Calculated properties

optB86b-vdW predicts that Ti4In3 [P6/mmm, no. 191] has an average DOS within approximately ±0.2 eV of the Fermi level of 0.558 states/eV per atom.

PBEsol+SOC gives δ-AuSn [P63/mmc] an average DOS within approximately ±0.2 eV of the Fermi level of 0.342 states/eV per atom and a mean Fermi velocity ⟨vF⟩ of 11.05 10⁵ m/s.

WC predicts that cubic CsHgCl3 [Pm-3m] has an average DOS within approximately ±0.2 eV of the Fermi level of 0.134 states/eV per atom.

optB88-vdW predicts that Si7C [Pm, no. 6] has an average DOS within approximately ±0.2 eV of the Fermi level of 0.060 states/eV per atom.

BLYP predicts that PtPbAsO6 [P312, no. 149] has an average DOS within approximately ±0.2 eV of the Fermi level of 0.684 states/eV per atom, a G_VRH of 43.89 GPa, a Young's modulus (Voigt–Reuss–Hill average) of 111.4 GPa, a C11 of 207.6 GPa, a C12 of 95.57 GPa and a C13 of 43.80 GPa.

r²SCAN gives TaMo2Pt [P42/mmc, no. 131] an average DOS within approximately ±0.2 eV of the Fermi level of 1.035 states/eV per atom.

BEEF-vdW gives YRuGa [P-6m2] an average DOS within approximately ±0.2 eV of the Fermi level of 0.706 states/eV per atom and a mean Fermi velocity ⟨vF⟩ of 4.654 10⁵ m/s.

r²SCAN predicts that Nb2N [R-3m, no. 166] (at 8 GPa) has an average DOS within approximately ±0.2 eV of the Fermi level of 0.663 states/eV per atom and a mean Fermi velocity ⟨vF⟩ of 4.169 10⁵ m/s.

r²SCAN predicts that TiAu5 [Cmmm] has an average DOS within approximately ±0.2 eV of the Fermi level of 0.554 states/eV per atom, a near-EF spin polarization of 27.35 % and a largest on-site spin moment of 0.829 Bohr magnetons.

rVV10 predicts that Ti2RuPtGa2 [P-6m2, no. 187] has an average DOS within approximately ±0.2 eV of the Fermi level of 0.622 states/eV per atom.

r2SCAN+rVV10 gives PbSi2Ge3 [Imm2, no. 44] an average DOS within approximately ±0.2 eV of the Fermi level of 0.037 states/eV per atom.

HSE gives TiTa2Ru [Immm, no. 71] an average DOS within approximately ±0.2 eV of the Fermi level of 0.405 states/eV per atom and a mean Fermi velocity ⟨vF⟩ of 6.574 10⁵ m/s.

LDA (VWN) predicts that PtAg5 [P-6m2, no. 187] has an average DOS within approximately ±0.2 eV of the Fermi level of 0.336 states/eV per atom.

MS2 predicts that Li3YSb2 [P-3m1] has an average DOS within approximately ±0.2 eV of the Fermi level of 0.050 states/eV per atom.

AM05 gives TiNi2In [Fm-3m, no. 225] an average DOS within approximately ±0.2 eV of the Fermi level of 0.880 states/eV per atom and a mean Fermi velocity ⟨vF⟩ of 2.857 10⁵ m/s.

HISS+SOC gives HfCoP [P-6m2, no. 187] an average DOS within approximately ±0.2 eV of the Fermi level of 0.351 states/eV per atom and a mean Fermi velocity ⟨vF⟩ of 5.643 10⁵ m/s.

HSE gives TiHf3Mo2C3 [P3m1, no. 156] (same cell size and shape as TiNb3Mo2C3) an average DOS within approximately ±0.2 eV of the Fermi level of 0.538 states/eV per atom.

HSE gives Sr2AgMg [Amm2] (on the lattice of Sr2AgZn) an average DOS within approximately ±0.2 eV of the Fermi level of 0.634 states/eV per atom and a mean Fermi velocity ⟨vF⟩ of 4.760 10⁵ m/s.

LDA predicts that Cd3Zr [P4/mmm, no. 123] has an average DOS within approximately ±0.2 eV of the Fermi level of 0.439 states/eV per atom and a mean Fermi velocity ⟨vF⟩ of 6.609 10⁵ m/s.

LDA gives GaSnSb [P-3m1, no. 164] (+3% strain along [1-100], no Poisson relaxation) an average DOS within approximately ±0.2 eV of the Fermi level of 0.038 states/eV per atom, a strain energy of 7.167 meV/atom and a uniaxial stress (tension positive) of 2.478 GPa.

HSE gives In2Ga3N4Sb [R3m, no. 160] an average DOS within approximately ±0.2 eV of the Fermi level of 0.094 states/eV per atom.

GGA-PBEsol gives KLiHgF6 [P312, no. 149] an average DOS within approximately ±0.2 eV of the Fermi level of 1.131 states/eV per atom.

HISS gives ZrNi5 [Cmmm] (+0.8% uniaxial strain along [010]) an average DOS within approximately ±0.2 eV of the Fermi level of 0.310 states/eV per atom, a strain energy of 0.333 meV/atom and a uniaxial stress (tension positive) of 1.141 GPa.

HSE gives Nb2NiSi2 [Immm] an average DOS within approximately ±0.2 eV of the Fermi level of 0.190 states/eV per atom, a G_VRH of 139.0 GPa, a Young's modulus (Voigt–Reuss–Hill average) of 344.4 GPa, a polycrystalline Poisson's ratio ν (Hill average) of 0.239, a polycrystalline longitudinal elastic wave velocity vl of 7.541 km s⁻¹ and a transverse sound velocity vt of the polycrystalline aggregate of 4.415 km s⁻¹.